DFT results

Calculations on Li2MgSiS4 (space group #31) with DFT (r2SCAN) yield a formation enthalpy of -1.34 eV/atom. Calculations on Fe6GeSi (space group #187) with DFT (r2SCAN) yield a magnetic moment per atom of 1.85 Bohr magnetons per atom. With DFT (r2SCAN), we obtain for Y2OsIr3 (space group #166) a calculated density of 14.62 g/cm³, an energy relative to the most stable decomposition products of 19 meV atom⁻¹, an atomization energy per atom of 7.01 eV/atom and a density of states at the Fermi level of 0.74 per eV per atom. With DFT (r2SCAN), we obtain for the (10-14) BaPtSb surface (space group #194) a vacuum work function of 3.56 eV.